We ran rev-vdW-DF2 on an ordered monolayer of the phosphonic acid C6H7O3P (R-PO(OH)2 → RPO3H* + H*, R = phenyl, H* on a surface anion) on bare rutile SnO2(110) (3.11 molecules per nm², 2 per cell) (remark: this kind of calculation missed its lab check; sensitive to the slab's thickness; such tilts were far too large; a proton has passed between the heads, so the equation gives their average form) and found that its mean tilt of the tails from the surface normal is 37.5 degrees.
We ran rev-vdW-DF2 on an ordered monolayer of the phosphonic acid C4H11O3P (R-PO(OH)2 → RPO3H* + H*, R = butyl, H* on a surface anion) on bare tetragonal SrTiO3(001), SrO-ended (grafting density 4.95 molecules/nm², 3 per simulation cell) (remark: this kind of calculation missed its lab check; such tilts were far too large) and found that its mean tilt of the tails from the surface normal is 22.7 degrees.
We ran rev-vdW-DF2 on an ordered monolayer of the sulfonic acid C18H38O3S (R-SO3H → RSO3* + H*, R = octadecyl, H* on a surface anion) on bare MgO(100) surface (grafting density 4.55 molecules/nm², 2 per simulation cell) (remark: this kind of calculation missed its lab check; such tilts were far too large) and found that its mean tilt of the tails from the surface normal is 39.5 degrees.
When an ordered monolayer of the phosphonic acid C6H7O3P (R-PO(OH)2 → RPO3H* + H*, R = phenyl, H* on a surface anion) on bare RuO2(110) surface (grafting density 5.1 molecules/nm², 2 per simulation cell) is calculated with rev-vdW-DF2 (remark: this kind of calculation missed its lab check; r2SCAN+rVV10's magnetism here may be an artefact; such tilts were far too large; not every molecule is bonded to the surface; protons moved, so the layer isn't quite the equation's product; without spin, though the layer may be magnetic), the mean tilt of the tails from the surface normal is 13.5 degrees.